Simulation summary

formula; space group; system; method; remark; volume [Å³/atom]
Hf₂Ti₂PdCu; Cmmm, #65; -2.4% isotropic strain within the (001) plane; DFT (PBEsol); -; 16.6
Sc₃Rh₂Pt; P4/mmm, #123; -1% isotropic strain within the (001) plane; HISS; doubtful: the k-mesh, or the interpolation on it, may be too coarse; 16.6
C₂HgN₂Se₂; P2₁/c, #14; -; HSE06+D3; -; 22.6
TiNb₅NiPt; Pmm2, #25; -1.5% isotropic strain within the (100) plane; DFT (PBEsol); -; 15.9